Computed values

- AlPt in P4/mmm: PBEsol mass per unit volume 12.89 g/cm³, average distance from each atom to its closest neighbor 2.658 Å, lattice parameter a 3.189 Å, c 2.813 Å, mean Al-site bond distance (CN = 10) 2.689 Å [expt.: AlPt (P213): density = 12.8 g/cm³ (X-ray)]
- ScAgO3 in Pm-3m: MACE-MPA-0 (machine-learned potential) (remark: without LO-TO splitting) maximum zone-center phonon frequency (no LO-TO splitting) 752 cm^-1